{"formula": "Na3In3GeO8", "sg": "R-3m", "xc": "r²SCAN", "VB1–VB2 splitting [eV]": 0.01}
{"formula": "Ba4PoSe3", "sg": "Pmmm", "xc": "r2SCAN+rVV10", "VB1–VB2 splitting [eV]": 0.01}
{"formula": "SnTlRh3S2", "sg": "R-3m", "xc": "r²SCAN", "VB1–VB2 splitting [eV]": 0.00}
{"formula": "Al3O3N", "sg": "Pnma", "xc": "r²SCAN", "VB1–VB2 splitting [eV]": 0.03}